[LAK on r2SCAN geometries] low-density amorphous structure of InGaZnO₄ at 5.53 grams per cubic centimetre, O atom (neighbours Ga at 2.01 Å (which has 5 O), In at 2.15 Å (7 O), In at 2.16 Å (5 O), In at 2.49 Å (4 O); 4.29 Å from the defect) at an O vacancy holding one H (charge 0; as H on metal; the missing O was bonded to 1 In, 1 Ga and 1 Zn; nearest metals Ga at 1.7 Å, Zn at 2.2 Å, In at 2.3 Å, Ga at 2.8 Å and Ga at 3.3 Å) (remark: not checked against measurements; a learned potential made the glass; it may ionize in a larger cell; this form is never the stable one in HSE06): isotropic ¹⁷O hyperfine constant a_iso = -81.0 MHz, oxygen-17 principal hyperfine parameter A of smallest magnitude = -73.0 MHz, principal value of A(¹⁷O) with the second-largest magnitude = -74.0 MHz, principal value of A(¹⁷O) with the largest magnitude = -95.0 MHz